Calculated properties

## NiSi (MnP-type), (101) twin boundary, Co on Si site, substituting for Si 3.2 Å from the boundary plane, one solute atom per 1.01 nm²
r2SCAN results
remark: not checked against measurements
solute segregation energy, referenced to a substitutional site in bulk NiSi (negative values favour segregation): -0.06 eV

## gaseous FeF2(CO), name: carbonyldifluoroiron
binary-encounter-Bethe (BEB) theory on G0W0 levels//ωB97X-D3(BJ) results
remark: not checked against measurements
peak total electron-impact ionisation cross-section: 8.84 Å²
electron energy at the ionization cross section maximum: 112 eV

## gaseous InMe2(GeH3), name: (germyl)dimethylindium
G0W0@ωB97X-D3(BJ)//ωB97X-D3(BJ) results
remark: not checked against measurements
ionisation energy of occupied level 2, counted from the highest, degenerate levels grouped: 9.5 eV
ionisation energy of occupied level 3, counted from the highest, degenerate levels grouped: 11.8 eV
ionisation energy of occupied level 4, counted from the highest, degenerate levels grouped: 13.0 eV
ionisation energy of occupied level 5, counted from the highest, degenerate levels grouped: 13.8 eV
ionisation energy of occupied level 6, counted from the highest, degenerate levels grouped: 17.8 eV
ionisation energy of occupied level 7, counted from the highest, degenerate levels grouped: 21.6 eV

## hexagonal Ir-Al compound IrAl$_{3}$ in No. 194, Na3As-type structure, in shear on (11-20) along [1-100], other stresses relaxed
r2SCAN results
remark: not checked against measurements
engineering shear strain γ$_{m}$ corresponding to the stress maximum: 19.2 %

## rutile tin dioxide in No. 136, complex of an indium substitutional on tin and an indium substitutional on tin, charge 0, spin 1, about Cs symmetry, nucleus: Sn with 6 O at 2.01 to 2.13 Å, 2.13 Å from the atom with the most spin
HSE06 results
remark: the isotropic part lacks core polarization
principal ¹¹⁹Sn hyperfine coupling constant of smallest magnitude: 69.9 MHz
intermediate-magnitude principal value of the ¹¹⁹Sn hyperfine tensor: 73.4 MHz
A(¹¹⁹Sn) principal value (largest in magnitude): 81.3 MHz

## amorphous In-Zn oxide (In:Zn = 1:5), O atom (bonded to 2 In and 2 Zn; 3.80 Å from the defect) at interstitial H (charge -1; as a hydroxyl; nearest metals Zn at 2.4 Å, Zn at 2.4 Å, Zn at 2.7 Å, Zn at 2.7 Å and Zn at 3.0 Å)
LAK on r2SCAN geometries results
remark: such values missed their lab check; a learned potential made the glass; it may ionize in a larger cell; metals trap two of the electrons, and in HSE06 such forms are almost never as stable as charge +1; includes a lasting rearrangement of the glass
¹⁷O NMR quadrupolar coupling parameter C_Q: -2.23 MHz

## Si in Fd-3m, interstitial K at the Frank partial of vacancy type, Burgers vector 1/3⟨111⟩, line along ⟨110⟩, fault plane (111), core structure: 5/7 ring, with every atom fourfold, one defect per 15.4 Å of line
r2SCAN results
distance between potassium and its closest atom in the bulk, charge +1: 2.59 Å
Löwdin charge of K in the bulk, charge state +1: 0.85 e

## Y$_{2}$O$_{3}$(s) in Ia-3, etch reaction 1/2 Y2O3(s) + 3 HCl(g) + 2 NH3(g) → YCl3(NH3)2(g) + 1.5 H2O(g)
ωB97M-V//r2SCAN+rVV10 results
remark: only r2SCAN+rVV10 has a lab check's verdict
total reaction energy per atom removed: -1.46 eV